First-principles data

Q: What does transition-state theory on rev-vdW-DF2//r2SCAN+rVV10 give for the reaction Ru(EtCp)2 → Ru(EtCp)* + EtCp* (Ru(EtCp)2 = bis(ethylcyclopentadienyl)ruthenium) at a full inhibitor layer of hexanethiol (bound by HexSH → C6H13S* + ½ H2; 6.1 per nm²) on bare Cu(111) slab (1.48 nm² supercell, gas pressure 10 Pa) (remark: not checked against measurements; from a constrained structure, not a true saddle; the final products' energy is unknown; the inhibitors move aside, over an unknown barrier; with estimated vibrations)?
A: The lg(r_net / s⁻¹) per site, competing pathways excluded, T = 150 °C is -137.6, the lg(r_net / s⁻¹) per site, competing pathways excluded, T = 250 °C is -111.4 and the lg(r_net / s⁻¹) per site, competing pathways excluded, T = 350 °C is -93.6.

Task: estimate the transition-state theory on r2SCAN+rVV10 result for the reaction [C6H4N3]* + Hf(NMe2)4 → NMe2* + [C6H4N3]Hf(NMe2)3 (Hf(NMe2)4 = tetrakis(dimethylamido)hafnium) at a full inhibitor layer of benzotriazole (bound by benzotriazole + OH* → C6H4N3* + H2O; 2.1 per nm²), less one molecule per cell, on amorphous SiO2 with 4.1 OH/nm² (1.45 nm² supercell, gas pressure 10 Pa) (remark: not checked against measurements; an unconfirmed saddle; one patch of a glass that a learned potential made; the reference layer relaxed to a lower form; the slab has a lower form; with estimated vibrations).
Answer: lg(r_net / s⁻¹) per site, competing pathways excluded, T = 150 °C 3.4, lg(r_net / s⁻¹) per site, competing pathways excluded, T = 250 °C 2.0 and lg(r_net / s⁻¹) per site, competing pathways excluded, T = 350 °C 1.1

Task: estimate the transition-state theory on ωB97M-V//r2SCAN+rVV10 result for the reaction O-H* + Hf(OtBu)4 → O-Hf(OtBu)3* + tBuOH (Hf(OtBu)4 = tetrakis(tert-butoxo)hafnium) on amorphous HfO2 with 6.7 OH/nm² (2.39 nm² supercell, gas pressure 10 Pa) (remark: r2SCAN+rVV10 missed its lab check on sticking probabilities; includes a surface proton's move; one patch of a glass that a learned potential made).
Answer: lg(r_net / s⁻¹) per site, competing pathways excluded, T = 150 °C 4.1, lg(r_net / s⁻¹) per site, competing pathways excluded, T = 250 °C 4.0, lg(r_net / s⁻¹) per site, competing pathways excluded, T = 350 °C 4.0 and lg(r_net / s⁻¹) per site, competing pathways excluded, T = 450 °C 4.0

Q: What does transition-state theory on r2SCAN+rVV10 give for the reaction HfCl4 → HfCl3* + Cl* at a full inhibitor layer of pyridine (bound by pyridine → C5H4N* + ½ H2; 4.5 per nm²) on clean TiN(100) surface (1.78 nm² supercell, gas pressure 10 Pa) (remark: not checked against measurements; from a constrained structure, not a true saddle; other bonds change too; the inhibitors move aside, over an unknown barrier; the product can fall back, so it assumes a further step that takes 1 s; the top may be a constrained point on the way into the layer; with estimated vibrations)?
A: The lg(r_net / s⁻¹) per site, competing pathways excluded, T = 150 °C is -13.6, the lg(r_net / s⁻¹) per site, competing pathways excluded, T = 250 °C is -12.8 and the lg(r_net / s⁻¹) per site, competing pathways excluded, T = 350 °C is -12.8.

Q: What does transition-state theory on r2SCAN+rVV10 give for the reaction Ru(EtCp)2 → C14H17Ru* + H* (by C-H scission; Ru(EtCp)2 = bis(ethylcyclopentadienyl)ruthenium) at a full inhibitor layer of 3-hexyne (bound by hexyne → C6H9* + ½ H2; 3.2 per nm²), less one molecule per cell, on bare Ru(0001) slab (1.57 nm² supercell, gas pressure 10 Pa) (remark: not checked against measurements; assumes that the H is carried off; with estimated vibrations)?
A: The lg(r_net / s⁻¹) per site, competing pathways excluded, T = 150 °C is -0.1, the lg(r_net / s⁻¹) per site, competing pathways excluded, T = 250 °C is -0.4 and the lg(r_net / s⁻¹) per site, competing pathways excluded, T = 350 °C is -0.6.

Q: What does transition-state theory on rev-vdW-DF2//r2SCAN+rVV10 give for the reaction MoOF4 → MoOF3* + F* on amorphous MoO3 slab with a surface OH density of 4.1 per nm², modeling the native oxide on molybdenum (1.46 nm² supercell, gas pressure 10 Pa) (remark: this method missed its lab check on sticking probabilities; from a constrained structure, not a true saddle; one patch of a glass that a learned potential made; the product can fall back, so it assumes a further step that takes 1 s; with estimated vibrations)?
A: The lg(r_net / s⁻¹) per site, competing pathways excluded, T = 150 °C is -7.6, the lg(r_net / s⁻¹) per site, competing pathways excluded, T = 250 °C is -8.6, the lg(r_net / s⁻¹) per site, competing pathways excluded, T = 350 °C is -9.3 and the lg(r_net / s⁻¹) per site, competing pathways excluded, T = 450 °C is -9.8.

Q: What does transition-state theory on r2SCAN+rVV10 give for the reaction O-H* + MoCl5 → O-MoCl4* + HCl at a full inhibitor layer of acetylacetone (enol) (bound by Hacac + OH* → C5H7O2* + H2O; 3.6 per nm²) on amorphous Al2O3 with 7.2 OH per nm² (1.11 nm² cell, gas at 10 Pa) (remark: not checked against measurements; a surface atom is drawn up, over an unknown barrier; an unconfirmed saddle; one patch of a glass that a learned potential made; the adsorbed precursor is ionized, so this holds only at about one per cell; the slab has a lower form; with estimated vibrations)?
A: The lg(r_net / s⁻¹) per site, competing pathways excluded, T = 250 °C is -13.3, the lg(r_net / s⁻¹) per site, competing pathways excluded, T = 400 °C is -10.9 and the lg(r_net / s⁻¹) per site, competing pathways excluded, T = 550 °C is -9.3.

Q: What does transition-state theory on HSE06-D3(BJ)//r2SCAN+rVV10 give for the reaction N-H* + ZrCp(NMe2)3 → N-Zr(NMe2)3* + CpH (ZrCp(NMe2)3 = (cyclopentadienyl)tris(dimethylamido)zirconium) on a-Si3N4 with an areal density of 4.3 per nm² for NH2 and 4.3 per nm² for NH (1.16 nm² supercell, gas pressure 10 Pa) (remark: r2SCAN+rVV10 missed its lab check on sticking probabilities; includes a surface proton's move; its edge-sharing tetrahedra may be unusually reactive; one patch of a glass that a learned potential made; the slab has a lower form; with estimated vibrations)?
A: The lg(r_net / s⁻¹) per site, competing pathways excluded, T = 150 °C is -8.1, the lg(r_net / s⁻¹) per site, competing pathways excluded, T = 250 °C is -7.4, the lg(r_net / s⁻¹) per site, competing pathways excluded, T = 350 °C is -6.9 and the lg(r_net / s⁻¹) per site, competing pathways excluded, T = 450 °C is -6.5.